Calculations on a neutral S-on-Se antisite (site 2 of 2) in a sheet of Mo3S4Se2 (27-atom cell, from the pure elements) with DFT (PBEsol) yield a defect formation energy of -0.40 eV.
With r2SCAN meta-GGA, we obtain for a two-dimensional structure of HfSSe a conduction band minimum below the vacuum level of 4.96 eV.